{"compound": "[Co(C₄H₄O₆)(H₂O)₄]⁺ in aqueous solution", "system": "octahedral, singlet, ligand bound by 1 alcohol O and 1 carboxyl O, protonated at alcohol O and carboxyl O; ligand, in any protonation state: L-tartrate", "method": "ωB97M-V/SMD//B3LYP-D4 with no outer waters", "Wiberg bond order from Co to the ligand's alcohol O": 0.56, "Wiberg bond order of the Co–O(carboxyl) bond": 0.46, "lowest Co–OH2 Wiberg bond index": 0.25, "maximum Co–OH₂ Wiberg bond index": 0.35}
{"compound": "chlorine incorporated in place of oxygen in an amorphous oxide of In, Ga and Zn in the atomic ratio 2:3:1", "system": "at an O site originally bonded to Ga at 1.88 Å, Ga at 2.02 Å, Zn at 2.12 Å, In at 2.22 Å", "method": "HISS", "remark": "a learned potential made the glass; not checked against measurements; one site in one model", "E_CBM - E(+/-) [eV]": -0.34}
{"compound": "As + In system (two neutral atoms in free space)", "system": "lowest electronic state found, relative to the separate atoms", "method": "scalar-relativistic LDA", "remark": "not checked against measurements", "pair potential V(r) at r = 0.7 Å [eV]": 771.8, "pair potential V(r) at r = 0.8 Å [eV]": 473.2, "pair potential V(r) at r = 0.9 Å [eV]": 288.1, "pair potential V(r) at r = 1 Å [eV]": 175.4, "pair potential V(r) at r = 1.1 Å [eV]": 108.2, "pair potential V(r) at r = 1.2 Å [eV]": 67.65}
{"compound": "Co + In system (two neutral atoms in free space)", "system": "lowest electronic state found, head-on collision, by centre-of-mass energy", "method": "scalar-relativistic CCSD(T)", "remark": "not checked against measurements", "distance of closest approach at 100 eV [Å]": 1.098, "distance of closest approach at 300 eV [Å]": 0.848}